Relaxed structures from a DFT study of these cases:
- an O vacancy with added F near the interface of amorphous HfO2 on amorphous Al2O3
- an O vacancy near the interface of amorphous HfO2 on amorphous Al2O3

They can include metastable forms and reference structures, such as a clean host or a free molecule. Learned potentials proposed many of the starting structures, and made any amorphous part.

A periodic cell (Al52FHf40O157, charge +1), relaxed in r2SCAN:
250
Lattice="11 0 0 0 11 0 0 0 23.3476" pbc="T T T"
Al 3.329 7.167 0.027
O 0.762 4.506 0.144
Hf 0.062 6.543 0.273
Hf 1.223 9.49 0.302
Hf 4.702 2.252 0.428
O 9.676 3.076 0.499
O 3.775 5.452 0.537
O 2.456 0.149 0.56
O 7.101 7.252 0.622
Hf 8.18 1.833 0.79
Hf 4.499 9.994 1.033
Hf 8.049 8.938 1.072
O 1.795 7.626 1.167
O 10.024 8.197 1.154
O 4.421 7.839 1.357
O 8.612 10.978 1.478
O 7.483 4.967 1.561
O 0.98 1.904 1.673
Hf 5.373 5.79 1.825
O 6.318 9.836 1.799
O 5.071 3.723 1.938
O 4.417 1.104 2.022
O 10.18 5.588 2.001
Hf 0.06 3.728 2.124
O 0.865 9.914 2.301
O 7.066 1.763 2.596
Hf 2.333 0.706 2.769
O 3.446 9.898 2.803
O 1.684 4.379 2.936
Hf 2.865 7.956 3.086
Hf 10.614 8.473 3.132
O 8.421 9.048 3.16
Hf 8.46 5.257 3.286
O 3.894 6.259 3.312
Hf 7.406 10.909 3.36
O 9.557 3.466 3.535
O 6.598 6.428 3.487
Hf 5.291 2.573 3.631
O 1.098 7.286 3.588
O 3.454 1.847 4.123
O 9.389 6.98 4.134
O 7.119 3.987 4.36
O 8.968 0.576 4.495
O 1.263 0.832 4.465
Hf 2.643 5.007 4.513
O 4.553 4.175 4.56
Hf 7.424 7.925 4.699
O 6.309 9.743 4.663
O 10.722 9.21 4.98
O 6.465 1.552 5.144
Hf 8.398 2.529 5.071
O 3.1 8.286 5.203
Hf 10.758 0.136 5.52
O 1.841 3.468 5.539
Hf 5.746 5.514 5.593
O 1.253 6.048 5.775
O 7.756 6.104 5.792
O 5.702 7.564 5.798
O 4.173 0.266 6.02
Hf 4.676 9.323 5.973
Hf 2.627 1.633 6.125
Hf 10.373 7.201 6.053
O 10.273 2.111 6.199
O 10.018 5.099 6.155
O 8.543 8.638 6.186
O 3.805 5.756 6.353
O 1.415 0.038 6.872
O 8.087 3.181 6.941
O 4.355 2.821 6.987
Hf 0.631 4.181 6.983
Hf 2.551 7.167 7
Hf 5.648 1.26 7.169
O 0.787 8.239 7.228
O 9.891 10.639 7.428
O 7.718 0.822 7.541
O 6.257 5.026 7.506
Hf 8.393 5.126 7.522
Hf 7.932 9.839 7.6
O 5.873 10.079 7.598
O 1.577 2.482 7.829
O 3.66 8.713 7.804
O 9.519 6.963 7.872
Hf 9.42 1.825 8.106
O 1.571 5.582 8.211
O 10.093 3.846 8.429
Hf 0.622 9.931 8.392
O 3.845 0.783 8.58
Hf 4.923 4.048 8.676
O 6.005 2.35 8.923
O 10.988 0.823 9.379
O 8.422 9.275 9.398
Hf 4.266 9.951 9.384
O 4.208 5.874 9.495
Hf 2.224 1.663 9.577
O 3.177 3.525 9.598
O 8.366 5.495 9.564
O 2.128 10.348 9.742
Hf 9.439 7.359 9.888
O 0.074 8.633 9.938
O 8.867 2.22 10.016
Hf 2.196 5.316 10.031
O 5.775 8.434 9.98
O 5.891 10.94 10.315
O 2.35 7.284 10.446
O 0.822 3.912 10.537
Hf 9.594 4.103 10.543
O 5.64 3.946 10.801
Hf 5.669 1.87 10.887
Hf 4.539 7.251 10.929
O 10.492 6.086 11.058
Hf 7.255 9.632 11.076
O 3.765 1.507 11.198
Hf 10.196 0.9 11.313
O 3.718 9.141 11.265
Hf 1.586 8.964 11.444
O 1.323 1.505 11.543
O 8.336 7.874 11.489
O 8.226 0.306 11.765
O 10.227 2.764 12.108
O 8.238 4.447 12.062
Al 6.504 4.753 12.069
O 6.096 6.498 12.063
O 10.969 10.154 12.103
Al 0.937 3.259 12.192
F 3.227 5.79 12.231
Al 2.771 1.245 12.692
O 6.471 2.084 12.731
Al 10.759 6.298 12.81
O 1.137 7.469 12.946
Al 7.472 7.333 12.986
O 6.819 9.107 12.998
O 0.682 4.811 13.137
O 2.127 10.466 13.189
Al 8.106 1.338 13.355
O 2.274 2.929 13.353
O 4.25 0.654 13.633
O 9.059 6.356 13.576
O 9.822 0.763 13.662
Al 2.668 6.64 13.756
O 6.558 4.601 13.863
Al 0.327 10.691 13.878
Al 8.353 4.554 13.984
O 3.56 8.195 13.95
Al 5.618 1.55 14.221
Al 3.586 10.034 14.245
O 8.629 2.821 14.296
O 7.017 0.473 14.548
O 4.335 5.878 14.519
Al 1.521 4.077 14.697
O 6.742 7.307 14.742
Al 6.828 9.708 14.677
O 0.866 1.211 14.877
Al 10.22 2.129 14.913
Al 4.897 7.539 15.031
Al 5.363 4.618 15.144
O 1.917 5.827 15.152
O 10.819 9.641 15.207
O 5.164 9.5 15.285
O 5.207 2.814 15.398
O 10.832 3.808 15.359
O 8.225 9.166 15.615
O 8.411 5.203 15.795
O 3.052 10.793 15.766
Al 8.211 7.283 15.882
Al 2.188 1.335 16.043
O 2.403 3.191 16.002
O 9.986 7.067 16.202
O 9.639 1.205 16.31
Al 10.237 5.175 16.449
Al 9.318 10.406 16.354
Al 0.056 8.449 16.497
O 4.316 7.37 16.695
O 5.84 4.892 16.89
Al 2.239 6.241 16.877
Al 4.341 10.291 16.993
Al 5.498 2.399 17.164
O 1.619 7.918 17.162
O 5.281 0.727 17.286
Al 7.629 4.658 17.336
O 7.24 2.844 17.367
O 0.695 5.5 17.401
O 7.371 7.155 17.486
Al 8.512 1.651 17.56
O 10.347 9.684 17.63
O 8.016 10.97 17.608
O 2.475 1.538 17.753
Al 2.529 3.375 17.799
Al 5.629 7.624 17.822
O 9.555 4.359 17.93
O 3.184 5.173 17.937
O 5.542 9.344 18.028
O 2.966 10.062 18.201
O 4.402 3.159 18.422
Al 4.904 4.979 18.468
Al 2.122 8.654 18.695
Al 6.894 10.235 18.706
O 1.155 3.535 18.964
O 9.138 2.039 19.134
Al 0.139 5.045 19.066
O 7.607 5.12 19.083
O 5.333 6.585 19.187
Al 10.697 10.363 19.232
Al 2.693 0.497 19.253
Al 8.024 6.955 19.273
O 9.746 6.85 19.519
O 7.678 8.841 19.503
O 0.862 0.615 19.561
Al 8.806 3.823 19.584
O 0.681 8.976 19.682
O 1.123 6.24 19.996
O 3.066 7.909 19.95
O 6.713 0.422 20.09
Al 1.002 2.287 20.201
O 2.755 1.983 20.291
O 5.356 4.43 20.278
Al 3.979 3.203 20.396
O 9.454 10.766 20.389
Al 8.273 1.269 20.529
O 10.246 4.226 20.55
Al 0.016 7.548 20.475
O 3.786 10.638 20.54
Al 2.701 6.302 20.796
O 7.832 3.026 20.861
Al 5.736 6.09 20.986
O 7.29 6.97 21.022
O 2.994 4.525 21.141
Al 4 8.883 21.138
Al 7.272 8.712 21.21
Al 5.295 0.29 21.258
O 5.068 2.23 21.433
O 5.687 9.369 21.51
Al 6.383 3.485 21.645
O 4.34 6.967 21.727
O 0.492 2.416 21.912
Al 9.57 10.624 22.133
O 0.098 8.1 22.189
O 8.498 1.003 22.308
Al 10.391 3.876 22.343
O 6.393 5.092 22.417
O 1.955 6.349 22.448
O 8.408 9.307 22.438
O 9.463 5.561 22.723
O 3.146 8.976 22.779
Al 2.519 4.56 22.913
O 0.117 10.965 22.866
O 5.173 0.356 23.044
O 2.836 2.791 23.247
Al 1.36 1.538 23.279
O 6.626 2.711 23.296
Al 7.785 5.744 23.303

A periodic cell (Al52FHf40O157, charge +2, net moment 1 μB), relaxed in r2SCAN:
250
Lattice="11 0 0 0 11 0 0 0 23.3476" pbc="T T T"
Al 7.822 5.721 -0.002
Al 3.361 7.171 0.035
O 0.793 4.509 0.151
Hf 0.091 6.543 0.304
Hf 1.245 9.494 0.31
Hf 4.717 2.249 0.44
O 9.695 3.072 0.506
O 3.816 5.451 0.525
O 2.476 0.15 0.561
O 7.135 7.247 0.599
Hf 8.196 1.829 0.805
Hf 4.515 9.994 1.046
Hf 8.066 8.934 1.069
O 1.823 7.627 1.164
O 10.04 8.194 1.162
O 4.444 7.838 1.367
O 8.635 10.973 1.47
O 7.488 4.956 1.584
O 1.003 1.908 1.676
O 6.338 9.836 1.793
O 5.075 3.717 1.946
Hf 5.377 5.782 1.856
O 4.433 1.097 2.029
O 10.19 5.581 2.005
Hf 0.075 3.725 2.142
O 0.878 9.917 2.301
O 7.077 1.758 2.597
Hf 2.343 0.704 2.779
O 3.457 9.896 2.809
O 1.698 4.388 2.937
Hf 2.872 7.956 3.098
Hf 10.618 8.489 3.144
O 8.426 9.047 3.161
Hf 8.472 5.256 3.312
O 3.899 6.256 3.321
Hf 7.411 10.904 3.366
O 9.57 3.465 3.548
O 6.607 6.43 3.493
Hf 5.299 2.568 3.642
O 1.097 7.293 3.576
O 3.459 1.848 4.127
O 9.397 6.985 4.137
O 7.125 3.983 4.364
O 8.973 0.573 4.497
O 1.267 0.83 4.469
Hf 2.649 4.999 4.525
O 4.562 4.174 4.564
Hf 7.427 7.928 4.703
O 6.312 9.743 4.666
O 10.728 9.212 4.993
O 6.468 1.545 5.144
Hf 8.401 2.524 5.076
O 3.1 8.278 5.208
Hf 10.76 0.139 5.527
O 1.836 3.461 5.538
Hf 5.749 5.516 5.597
O 1.254 6.048 5.771
O 7.76 6.098 5.787
O 5.705 7.564 5.803
O 4.171 0.262 6.02
Hf 4.673 9.319 5.979
Hf 2.627 1.63 6.13
Hf 10.372 7.199 6.061
O 10.273 2.113 6.206
O 10.014 5.097 6.155
O 8.546 8.634 6.191
O 3.807 5.746 6.366
O 1.413 0.036 6.88
O 8.084 3.178 6.944
O 4.346 2.816 6.981
Hf 0.622 4.173 6.98
Hf 2.547 7.16 7.007
Hf 5.644 1.255 7.168
O 0.785 8.233 7.237
O 9.885 10.639 7.431
O 7.711 0.82 7.541
O 6.257 5.025 7.508
Hf 8.389 5.123 7.525
Hf 7.926 9.837 7.6
O 5.867 10.078 7.602
O 1.569 2.48 7.83
O 3.653 8.712 7.807
O 9.512 6.958 7.878
Hf 9.41 1.824 8.108
O 1.557 5.576 8.207
O 10.085 3.846 8.435
Hf 0.613 9.926 8.39
O 3.833 0.782 8.582
Hf 4.904 4.051 8.661
O 5.991 2.355 8.917
O 10.979 0.825 9.381
O 8.407 9.274 9.402
Hf 4.253 9.95 9.386
O 4.189 5.876 9.487
Hf 2.212 1.659 9.574
O 3.162 3.524 9.595
O 8.352 5.492 9.567
O 2.114 10.344 9.747
Hf 9.42 7.359 9.89
O 0.057 8.633 9.943
O 8.852 2.218 10.017
Hf 2.182 5.312 10.026
O 5.758 8.434 9.985
O 5.875 10.941 10.317
O 2.331 7.281 10.447
Hf 9.579 4.103 10.54
O 0.801 3.924 10.552
O 5.618 3.949 10.795
Hf 5.65 1.874 10.873
Hf 4.517 7.249 10.924
O 10.464 6.087 11.069
Hf 7.238 9.632 11.075
O 3.746 1.512 11.196
Hf 10.182 0.897 11.305
O 3.699 9.137 11.272
Hf 1.567 8.963 11.437
O 1.304 1.509 11.546
O 8.31 7.87 11.493
O 8.215 0.301 11.771
O 10.201 2.756 12.113
O 8.214 4.454 12.066
Al 6.478 4.752 12.062
O 6.065 6.493 12.073
O 10.951 10.155 12.107
Al 0.911 3.257 12.197
F 3.188 5.786 12.235
Al 2.752 1.247 12.686
O 6.462 2.088 12.719
Al 10.731 6.3 12.814
Al 7.44 7.336 12.981
O 1.11 7.465 12.954
O 6.788 9.105 13.001
O 0.625 4.798 13.165
O 2.107 10.471 13.198
Al 8.095 1.34 13.347
O 2.254 2.936 13.358
O 4.237 0.648 13.618
O 9.028 6.364 13.595
O 9.8 0.759 13.678
Al 2.631 6.645 13.756
O 6.528 4.585 13.867
Al 0.311 10.696 13.872
Al 8.329 4.549 13.957
O 3.535 8.196 13.965
Al 5.602 1.549 14.193
Al 3.568 10.037 14.241
O 8.614 2.826 14.302
O 6.997 0.482 14.549
O 4.289 5.867 14.516
Al 1.491 4.074 14.701
O 6.714 7.294 14.747
Al 6.808 9.719 14.67
O 0.849 1.222 14.879
Al 10.201 2.129 14.915
Al 4.873 7.528 15.025
Al 5.304 4.592 15.114
O 1.871 5.832 15.161
O 10.812 9.652 15.217
O 5.152 9.499 15.299
O 5.174 2.783 15.404
O 10.806 3.813 15.41
O 8.217 9.167 15.59
O 8.41 5.195 15.792
Al 8.198 7.304 15.85
O 3.06 10.813 15.766
Al 2.175 1.341 16.035
O 2.383 3.202 16.006
O 9.972 7.086 16.198
O 9.633 1.207 16.317
Al 9.316 10.404 16.338
Al 10.226 5.234 16.417
Al 0.053 8.466 16.505
O 4.303 7.349 16.693
O 5.804 4.894 16.861
Al 2.205 6.241 16.875
Al 4.334 10.272 16.992
Al 5.461 2.357 17.164
Al 7.548 4.604 17.231
O 1.607 7.915 17.173
O 7.21 2.823 17.344
O 5.291 0.689 17.377
O 0.646 5.516 17.43
Al 8.478 1.62 17.542
O 7.384 7.168 17.48
O 10.335 9.69 17.639
O 7.987 10.953 17.569
O 2.471 1.54 17.746
Al 2.499 3.366 17.803
Al 5.625 7.607 17.803
O 3.139 5.168 17.933
O 9.505 4.403 17.976
O 5.525 9.313 18.04
O 2.96 10.063 18.194
O 4.39 3.166 18.405
Al 4.849 4.977 18.428
Al 2.134 8.653 18.701
Al 6.849 10.267 18.68
O 1.118 3.541 18.966
O 7.752 5.094 18.985
O 9.134 2.015 19.106
Al 0.168 5.098 19.125
Al 2.712 0.5 19.248
O 5.354 6.541 19.151
Al 8.098 7.089 19.218
Al 10.714 10.374 19.236
O 9.801 6.852 19.506
O 7.726 8.908 19.48
O 0.884 0.622 19.569
Al 8.864 3.741 19.625
O 0.698 8.986 19.688
O 3.104 7.916 19.941
O 1.167 6.264 20.022
O 6.718 0.437 20.078
Al 1.032 2.286 20.213
O 5.46 4.414 20.222
O 2.784 2.006 20.264
Al 4.032 3.202 20.379
O 9.483 10.781 20.404
Al 8.284 1.236 20.535
Al 0.052 7.567 20.503
O 3.802 10.65 20.535
O 10.264 4.242 20.566
Al 2.754 6.321 20.809
O 7.859 3.007 20.865
O 7.312 6.982 20.904
Al 5.771 6.088 20.971
O 3.077 4.543 21.123
Al 4.025 8.897 21.136
Al 7.299 8.724 21.188
Al 5.31 0.297 21.261
O 5.098 2.237 21.43
O 5.715 9.377 21.482
Al 6.42 3.477 21.662
O 4.383 6.97 21.714
O 0.514 2.426 21.914
O 0.129 8.102 22.206
Al 9.586 10.628 22.153
O 8.494 0.995 22.314
Al 10.42 3.884 22.372
O 6.465 5.104 22.379
O 1.995 6.344 22.45
O 8.433 9.295 22.425
O 9.492 5.561 22.733
O 3.179 8.974 22.776
Al 2.554 4.563 22.909
O 0.138 10.972 22.872
O 5.186 0.355 23.043
O 2.859 2.792 23.233
Al 1.379 1.539 23.288
O 6.641 2.719 23.306

A periodic cell (Al52FHf40O157, charge +1), relaxed in r2SCAN:
250
Lattice="11 0 0 0 11 0 0 0 23.3476" pbc="T T T"
Al 3.305 7.175 0.025
O 0.747 4.524 0.145
Hf 0.048 6.564 0.246
Hf 1.196 9.511 0.332
Hf 4.688 2.291 0.429
O 2.422 0.175 0.542
O 9.663 3.09 0.505
O 3.753 5.465 0.534
O 7.108 7.271 0.619
Hf 8.166 1.85 0.8
Hf 4.509 10.001 0.99
Hf 8.061 8.952 1.086
O 1.745 7.625 1.175
O 10.045 8.236 1.153
O 4.418 7.842 1.336
O 8.594 10.991 1.476
O 7.474 4.988 1.576
O 0.975 1.937 1.676
Hf 5.361 5.822 1.83
O 6.314 9.837 1.806
O 5.062 3.758 1.944
O 4.407 1.149 2.01
O 10.18 5.643 2.012
Hf 0.06 3.768 2.132
O 0.874 9.887 2.346
O 7.066 1.776 2.621
O 3.437 9.937 2.692
Hf 2.334 0.725 2.755
O 1.651 4.407 3.005
Hf 2.891 7.998 3.083
Hf 10.657 8.369 3.14
O 8.443 9.047 3.17
Hf 8.441 5.276 3.311
O 3.906 6.281 3.317
Hf 7.39 10.904 3.364
O 9.539 3.487 3.527
O 6.595 6.463 3.493
Hf 5.276 2.621 3.639
O 1.161 7.201 3.686
O 3.466 1.83 4.132
O 9.415 6.978 4.175
O 7.082 3.987 4.341
O 8.958 0.574 4.501
O 1.252 0.856 4.452
O 4.505 4.215 4.587
Hf 2.604 5.132 4.558
Hf 7.455 7.941 4.727
O 6.338 9.756 4.712
Hf 8.38 2.529 5.045
O 3.188 8.462 5.015
O 10.764 9.172 4.983
O 6.441 1.573 5.151
Hf 10.755 0.117 5.491
O 1.878 3.506 5.544
Hf 5.732 5.546 5.588
O 7.748 6.067 5.753
O 5.744 7.58 5.853
O 1.318 6.05 5.995
Hf 4.643 9.29 5.999
O 4.167 0.266 6.066
Hf 2.616 1.63 6.093
O 10.035 5.098 6.112
Hf 10.509 7.197 6.072
O 10.291 2.117 6.189
O 8.565 8.626 6.22
O 3.811 5.831 6.419
O 1.408 0.031 6.847
O 8.088 3.187 6.908
O 4.328 2.83 6.981
Hf 0.6 4.125 6.968
Hf 5.648 1.259 7.154
O 0.914 8.209 7.303
O 9.894 10.635 7.416
O 7.72 0.831 7.502
O 6.259 5.023 7.499
Hf 8.405 5.127 7.482
Hf 2.584 6.962 7.507
Hf 7.913 9.845 7.588
O 5.862 10.13 7.67
O 1.58 2.459 7.826
O 3.684 8.688 7.841
O 9.585 6.943 7.854
Hf 9.414 1.812 8.081
O 10.055 3.827 8.414
O 1.443 5.426 8.367
Hf 0.634 9.933 8.366
O 3.833 0.818 8.632
Hf 4.864 4.046 8.589
O 5.985 2.377 8.907
O 4.061 5.93 9.265
O 10.989 0.829 9.374
O 8.411 9.268 9.381
Hf 4.269 9.982 9.38
O 8.361 5.503 9.533
Hf 2.178 1.673 9.597
O 3.151 3.543 9.65
O 2.118 10.347 9.745
Hf 9.435 7.345 9.862
O 5.789 8.441 9.937
O 0.037 8.656 9.931
O 8.845 2.191 9.994
Hf 2.111 5.234 10.178
O 2.292 7.286 10.225
O 5.853 10.952 10.392
O 0.761 3.783 10.529
Hf 9.548 4.066 10.514
O 5.56 4.008 10.775
Hf 4.54 7.228 10.789
Hf 5.592 1.911 10.859
O 10.532 6.05 11.005
Hf 7.252 9.632 11.065
O 3.705 1.518 11.218
O 3.696 9.045 11.234
Hf 10.179 0.868 11.299
Hf 1.553 8.943 11.395
O 8.334 7.859 11.472
O 1.271 1.463 11.584
O 8.227 0.287 11.761
O 8.201 4.447 12.025
Al 6.47 4.771 12.037
O 6.062 6.518 12.009
O 10.155 2.733 12.116
F 3.218 5.848 12.144
O 10.953 10.124 12.103
Al 0.869 3.194 12.215
Al 2.736 1.229 12.712
O 6.447 2.095 12.684
Al 10.747 6.277 12.768
O 1.149 7.434 12.871
Al 7.45 7.331 12.96
O 6.819 9.104 12.984
O 0.683 4.797 13.086
O 2.115 10.455 13.185
Al 8.095 1.349 13.323
O 2.245 2.923 13.349
O 9.059 6.332 13.537
O 4.229 0.66 13.637
O 9.801 0.75 13.665
Al 2.672 6.657 13.744
O 6.538 4.624 13.832
Al 0.312 10.682 13.87
Al 8.332 4.556 13.959
O 3.525 8.212 13.976
Al 5.602 1.568 14.19
Al 3.566 10.038 14.25
O 8.601 2.825 14.284
O 6.998 0.491 14.514
O 4.315 5.891 14.475
Al 1.508 4.079 14.682
O 6.731 7.297 14.72
Al 6.816 9.73 14.654
O 0.849 1.212 14.868
Al 10.194 2.128 14.902
Al 4.887 7.556 15.016
Al 5.35 4.638 15.12
O 1.897 5.835 15.124
O 10.806 9.638 15.203
O 10.811 3.819 15.323
O 5.159 9.509 15.27
O 5.194 2.834 15.367
O 8.204 9.179 15.601
O 8.389 5.21 15.776
O 3.03 10.797 15.766
Al 8.186 7.299 15.877
Al 2.168 1.34 16.04
O 2.382 3.198 15.993
O 9.961 7.077 16.19
O 9.622 1.215 16.308
Al 9.297 10.416 16.346
Al 10.212 5.181 16.428
Al 0.033 8.455 16.499
O 4.311 7.373 16.677
O 5.822 4.903 16.869
Al 2.213 6.248 16.858
Al 4.323 10.309 16.991
Al 5.477 2.42 17.139
O 1.601 7.924 17.155
O 5.258 0.75 17.258
O 7.22 2.854 17.347
Al 7.612 4.662 17.319
O 0.672 5.505 17.377
O 7.349 7.178 17.478
Al 8.488 1.66 17.554
O 10.324 9.696 17.626
O 7.993 10.978 17.598
O 2.457 1.548 17.747
Al 2.515 3.385 17.791
Al 5.609 7.643 17.815
O 9.536 4.363 17.912
O 3.166 5.187 17.915
O 5.523 9.364 18.024
O 2.949 10.075 18.199
O 4.387 3.176 18.407
Al 4.887 4.996 18.453
Al 2.104 8.666 18.688
Al 6.881 10.245 18.708
O 1.139 3.549 18.952
O 9.111 2.051 19.126
Al 0.121 5.057 19.051
O 7.589 5.131 19.063
O 5.313 6.601 19.176
Al 10.677 10.38 19.229
Al 2.675 0.511 19.252
Al 8.002 6.967 19.266
O 9.727 6.856 19.498
O 7.658 8.855 19.509
O 0.844 0.631 19.559
Al 8.789 3.837 19.574
O 0.66 8.989 19.669
O 3.048 7.927 19.946
O 1.108 6.256 19.975
O 6.695 0.436 20.085
Al 0.986 2.306 20.198
O 2.74 2.002 20.281
O 5.342 4.449 20.268
Al 3.966 3.222 20.389
O 9.436 10.784 20.388
Al 8.255 1.286 20.53
O 10.233 4.236 20.539
Al 10.993 7.559 20.458
O 3.772 10.654 20.539
Al 2.682 6.32 20.785
O 7.819 3.047 20.858
Al 5.715 6.105 20.983
O 7.269 6.98 21.01
O 2.976 4.543 21.129
Al 3.977 8.898 21.141
Al 7.25 8.721 21.219
Al 5.278 0.315 21.253
O 5.058 2.253 21.422
O 5.664 9.383 21.529
Al 6.372 3.503 21.645
O 4.319 6.982 21.721
O 0.472 2.429 21.908
Al 9.544 10.639 22.135
O 0.063 8.102 22.168
O 8.475 1.022 22.308
Al 10.367 3.887 22.343
O 6.375 5.111 22.418
O 1.936 6.365 22.436
O 8.389 9.319 22.441
O 9.441 5.56 22.719
O 3.117 8.983 22.782
Al 2.503 4.578 22.904
O 0.083 10.971 22.883
O 5.168 0.396 23.036
O 2.819 2.812 23.236
Al 1.342 1.563 23.28
O 6.617 2.735 23.299
Al 7.771 5.75 23.314
